formula; symmetry; system; method; ħω_p (Drude) [eV]
PdHo₂Ge₆; Amm2, orthorhombic; -; r2SCAN, from the optical spectrum; 4.15
DyNi4In; F-43m; -; r2SCAN, from the optical spectrum; 3.26
Pt₃S₄; Fmmm, orthorhombic; -; r2SCAN+rVV10, from the optical spectrum; 1.68
Hf₅Mg₃N₈; R3̄m, rhombohedral; -; r2SCAN, from the optical spectrum; 4.85
HfZr; P-6m2; -; r2SCAN, from the optical spectrum; 3.94
Ca3Sc4O8; R-3m; -; r2SCAN, from the optical spectrum; 3.61
Ga₅Sc₃; Pnma, orthorhombic; -; r2SCAN, from the optical spectrum; 2.74
Li₂Na₄GeSbS₂; P4₂/mcm, tetragonal; -; r2SCAN, from the optical spectrum; 3.57
ordered MgCuSn₀.₇₅Ge₀.₂₅; P4̄3m, cubic; -; r2SCAN, from the optical spectrum; 6.57
Re₂MoTi; Fm3̄m, cubic; wavelength: 633, thickness: 10; PBEsol, from the optical spectrum; 4.22
VRu2Rh8Ir; I4/mmm; -; r2SCAN, from the optical spectrum; 6.12
Ge₃Te₂Se₆; Cccm, orthorhombic; -; r2SCAN+rVV10, from the optical spectrum; 3.28